Calculated properties

At the PET-OMAD-S (machine-learned potential) level, WMoN2 (P-6m2) shows a ΔH_f of -0.5 eV/atom.

According to PBE+U, FeNiGeO4 (Pnma) has a ΔH_f of -1.7 eV/atom.

At the PET-OMAD-S (machine-learned potential) level, InB2Sb3 (P3m1) shows a ΔH_f of 0.4 eV/atom.

According to PET-OMAD-S (machine-learned potential), HfSnSe4 (Imma) has a ΔH_f of -0.8 eV/atom.

According to GGA-PBE, HgCo2O3 (Cm) has a ΔH_f of -0.6 eV/atom.

At the GGA-PBEsol level, Ta6ZrC7 (Immm) shows a ΔH_f of -0.7 eV/atom.

According to GGA-PBEsol, orthorhombic CsCaI3 (Pnma) has a ΔH_f of -1.8 eV/atom.

According to GGA-PBE, ordered Mg0.8Hg0.2O (R-3m) has a ΔH_f of -2.1 eV/atom.

According to GGA-PBE, ScZrTaV (Pmm2) has a ΔH_f of 0.3 eV/atom.

At the GGA-PBE level, Mg5Zn2O7 (C2/m) shows a ΔH_f of -2.3 eV/atom.

According to SCAN, TiSiC2 (P3m1) (remark: doubtful: it includes the strain energy of another functional's geometry) has a ΔH_f of -0.3 eV/atom.

According to DFT-LDA, NbW3S8 (P-6m2) has a ΔH_f of -1.1 eV/atom.

According to GGA-PBE, RbNbS3 (Amm2) (remark: doubtful: it includes the strain energy of another functional's geometry) has a ΔH_f of -1.0 eV/atom.

At the optB88-vdW level, ordered W0.5Mo0.5STe (P-6m2) shows a ΔH_f of -0.5 eV/atom.

At the r2SCAN+rVV10 level, Cs2BiPb3 (R-3m) (remark: doubtful: it includes the strain energy of another functional's geometry) shows a ΔH_f of -0.3 eV/atom.

At the rVV10 level, NbZr2TiSi4 (Pm) (remark: doubtful: it includes the strain energy of another functional's geometry) shows a ΔH_f of -0.7 eV/atom.

According to r2SCAN meta-GGA, AlIn (P4/mmm) has a ΔH_f of 0.2 eV/atom.

According to MACE-MPA-0 (machine-learned potential), WTaSi2 (Pmc21) has a ΔH_f of -0.2 eV/atom.

According to PET-MAD-S 1.6 (machine-learned potential), ordered W0.5Mo0.5 (Imma) (started as Imma) has a ΔH_f of 0.0 eV/atom.

According to PET-MAD-S 1.6 (machine-learned potential), Mg2AuSn (F-43m) has a ΔH_f of -0.1 eV/atom.

At the GGA-PBE level, In5BP2As4 (P1) shows a ΔH_f of -0.1 eV/atom.

At the PET-OMat-S (machine-learned potential) level, cubic K2PtI6 shows a ΔH_f of -0.9 eV/atom.

At the r2SCAN meta-GGA level, IrCu3 (Cmmm) (remark: doubtful: it includes the strain energy of another functional's geometry) shows a ΔH_f of 0.1 eV/atom.

According to r2SCAN meta-GGA, RuCo4Ni2 (Cm) (remark: doubtful: it includes the strain energy of another functional's geometry) has a ΔH_f of 0.1 eV/atom.